Calculations on the (100) surface of CaFe2O4-type SrY2O4 (terminated by a half layer of Sr, with O, O, Y2O, O, O, Y2O, O, O, 2 Sr and O beneath) with r2SCAN yield a shift of the outer Sr atoms toward the vacuum, relative to the slab midplane of -0.24 Å.
With r²SCAN+rVV10, we obtain for the (001) surface of Sb2S3 [C2/m] (S-terminated, with Sb beneath) a shift of the outer S atoms toward the vacuum, relative to the slab midplane of 0.01 Å.
With r2SCAN, we obtain for the (10-14) surface of ZrTiN2 [R-3m] (ending in ZrTiN2 over ZrTiN2) a shift of the outer N atoms toward the vacuum, relative to the slab midplane of 0.04 Å, a shift of the outer Zr atoms toward the vacuum, relative to the slab midplane of -0.06 Å and a shift of the outer Ti atoms toward the vacuum, relative to the slab midplane of -0.17 Å.
Calculations on the (010) surface of Ag2SnTeS2 [Imm2] (Ag-terminated, with S beneath) with r²SCAN+rVV10 yield a shift of the outer Ag atoms toward the vacuum, relative to the slab midplane of -0.59 Å.
With r2SCAN, we obtain for the (0001) surface of Mn5Ge3 [P63/mcm] (terminated by a half layer of Mn, with Mn3Ge3 beneath) a shift of the outer Mn atoms toward the vacuum, relative to the slab midplane of 0.20 Å.
Calculations on the (111) surface of B2 YAu [Pm-3m] (terminated by a half layer of Au, with Y beneath) with r2SCAN yield a shift of the outer Au atoms toward the vacuum, relative to the slab midplane of -0.40 Å.
Calculations on the (0001) surface of CrGeTe3 [R-3] (terminated by 3 Te, with Ge beneath) with r²SCAN+rVV10 yield a shift of the outer Te atoms toward the vacuum, relative to the slab midplane of 0.02 Å.
With r2SCAN, we obtain for the (100) surface of anticotunnite Li2O (Li-terminated, with Li and 2 O beneath) a shift of the outer Li atoms toward the vacuum, relative to the slab midplane of -0.38 Å.
Calculations on the (011) surface of CaNiPt [Imma] (ending in half a plane of Pt over Ca) with r2SCAN yield a shift of the outer Pt atoms toward the vacuum, relative to the slab midplane of -0.14 Å.
Calculations on the (011) surface of Ba2AgSi3 [Fddd] (ending in Ag over Si) with r2SCAN yield a shift of the outer Ag atoms toward the vacuum, relative to the slab midplane of -0.42 Å.
Calculations on the (103) surface of BaNi2P2 [I4/mmm] (Ni-terminated, with BaP2 beneath) with r2SCAN yield a shift of the outer Ni atoms toward the vacuum, relative to the slab midplane of -0.41 Å.
Calculations on the (001) surface of β-WB [Cmcm] (WB-terminated, with WB beneath) with r2SCAN yield a shift of the outer W atoms toward the vacuum, relative to the slab midplane of -0.14 Å and a shift of the outer B atoms toward the vacuum, relative to the slab midplane of -0.01 Å.
With r²SCAN+rVV10, we obtain for the (100) surface of α-MoO3 [Pnma] (O-terminated, with Mo beneath) a shift of the outer O atoms toward the vacuum, relative to the slab midplane of 0.01 Å.
With r²SCAN+rVV10, we obtain for the (0001) surface of SrCuSb [P63/mmc] (ending in half a plane of Sr over CuSb) a shift of the outer Sr atoms toward the vacuum, relative to the slab midplane of -0.35 Å.
With r²SCAN+rVV10, we obtain for the (100) surface of C12H6Br2Cu2FeN8 [C2/c] (Cu-terminated, with C beneath) a shift of the outer Cu atoms toward the vacuum, relative to the slab midplane of -0.24 Å.
With r2SCAN, we obtain for the (10-10) surface of IrSn4 [P3121] (ending in half a plane of Sn over Sn) a shift of the outer Sn atoms toward the vacuum, relative to the slab midplane of -0.10 Å.